Calculated properties

Task: estimate the HSE result for the (110) tetragonal Sc3Pd2 surface [P4/mmm] (d_slab = 6.9 Å).
Answer: WF 3.48 eV

Task: estimate the GGA-PBEsol result for the (10-10) surface of LaPt2Ga [P63/mmc] (15.2 Å film).
Answer: WF 3.72 eV

Q: What does r²SCAN give for the (001) tetragonal CoCu8 surface [I4/mmm] (d_slab = 7.1 Å)?
A: The WF is 4.59 eV.

Task: estimate the GGA-PBEsol result for an yttrium substitutional on zirconium in a sheet of ZrPtSSe3 (substitution level 1/6) (remark: doubtful).
Answer: WF 5.40 eV

Q: What does LDA give for the (100) surface of Zr2Al3 [Fdd2] (11.9 Å film)?
A: The WF is 4.04 eV.

Q: What does rev-vdW-DF2 give for the (11-20) hexagonal ScSe surface [P-6m2] (d_slab = 16.3 Å)?
A: The WF is 3.66 eV.

Q: What does LDA give for the (001) orthorhombic LaAlGe2 surface [Cmcm] (d_slab = 4.7 Å)?
A: The WF is 4.11 eV.

Task: estimate the PBEsol+SOC result for a nanosheet of TiCl3.
Answer: WF 5.12 eV

Task: estimate the GGA-PBEsol result for the (10-10) hexagonal CoO surface [P63mc] (d_slab = 9.3 Å) (remark: not the ground state).
Answer: WF 5.58 eV
When CoO (Fm-3m) is measured, the work function is 4.6 eV (photoemission spectroscopy).

Task: estimate the r²SCAN result for a (001) film of SrCa4Au2 (about 8 Å thick (on the ordered crystal's own axes), with Y for the outermost Ca).
Answer: WF 2.65 eV

Task: estimate the rev-vdW-DF2 result for the (100) tetragonal LuCu2Si2 surface [I4/mmm] (d_slab = 5.8 Å).
Answer: WF 4.48 eV

Task: estimate the r²SCAN result for a bismuth substitutional on tellurium (next to 2 Hf and 1 Zr) in a sheet of HfZrS2Te2 (dopant: Bi, 25%).
Answer: WF 5.32 eV

Task: estimate the HSEsol result for the (110) tetragonal CuInSn2 surface [P4/mmm] (d_slab = 11.3 Å).
Answer: WF 4.19 eV

Task: estimate the GGA-PBEsol result for the (110) surface of ZrIrCuAl [F-43m] (8.9 Å film).
Answer: WF 3.96 eV

Q: What does HSE give for the (10-10) trigonal La3In2Ga surface [P-3m1] (d_slab = 4.7 Å)?
A: The WF is 3.01 eV.

Task: estimate the LDA result for the (101) tetragonal V8Sn surface [I4/mmm] (d_slab = 5.8 Å).
Answer: WF 3.59 eV

Task: estimate the r²SCAN result for the (010) orthorhombic WInO4 surface [Cmmm] (d_slab = 3.5 Å).
Answer: WF 4.16 eV

Q: What does r²SCAN give for the (10-11) rhombohedral Ti2Ni2Zn3 surface [R-3m] (d_slab = 10.7 Å)?
A: The WF is 3.35 eV.

Q: What does r²SCAN give for the (001) surface of Te [Pm-3m] (9.5 Å film)?
A: The WF is 4.47 eV.
Experiment gives Te (hexagonal, P3121) a work function of 4.95 eV.

Task: estimate the GGA-PBEsol result for the (110) surface of Sc3CP [Cmcm] (6.6 Å film).
Answer: WF 3.28 eV

Q: What does GGA-PBEsol give for the (110) surface of LaY5Al4 [P4/mmm] (10.0 Å film)?
A: The WF is 3.33 eV.

Q: What does HSE give for the (010) orthorhombic Pd3Au4 surface [Immm] (d_slab = 5.9 Å)?
A: The WF is 5.12 eV.

Task: estimate the r²SCAN result for the (110) cubic IrNiSi surface [F-43m] (d_slab = 7.7 Å).
Answer: WF 5.05 eV

Task: estimate the LDA result for the (001) surface of Ta5NbW6 [Immm] (13.6 Å film).
Answer: WF 4.60 eV

Q: What does HSE give for the (110) tetragonal Ru4RhPt3 surface [P4mm] (d_slab = 9.5 Å)?
A: The WF is 5.21 eV.

Task: estimate the r²SCAN result for a thin film exposing the (11-20) face of Zr2Zn2GaAl (approximately 8 Å thick).
Answer: WF 4.47 eV

Task: estimate the HSE result for the (0001) trigonal La2Pd6B surface [P-3m1] (d_slab = 5.3 Å) (remark: doubtful).
Answer: WF 3.46 eV

Task: estimate the LDA result for the (010) orthorhombic TiMoAl2 surface [Imm2] (d_slab = 12.6 Å).
Answer: WF 4.52 eV

Q: What does optB86b-vdW give for the (11-20) trigonal Cs2NaMnH6 surface [P-3m1] (d_slab = 12.4 Å)?
A: The WF is 2.06 eV.

Task: estimate the HSE result for the (110) cubic VWMoRu surface [F-43m] (d_slab = 10.8 Å).
Answer: WF 4.85 eV

Task: estimate the r²SCAN+SOC result for the (10-10) hexagonal GdAuSn surface [P63mc] (d_slab = 4.0 Å).
Answer: WF 4.38 eV

Q: What does r²SCAN give for the (010) monoclinic Nb5TiC6 surface [C2/m] (d_slab = 9.4 Å)?
A: The WF is 3.75 eV.